DFT results

Calculations on trigonal Lu1 O3 Y1 (space group P3m1) (1/1 superlattice) with DFT (PBE) yield a polycrystalline transverse sound velocity of 2.276 km s⁻¹ and a Debye temperature from elastic constants of 323.1 K. With PET-OMat-S (machine-learned potential), we obtain for tetragonal Ge1 Si4 Sn1 (space group I-4m2) (1/1 superlattice) a polycrystalline transverse sound velocity of 3.537 km s⁻¹ and a Debye temperature from elastic constants of 409.2 K.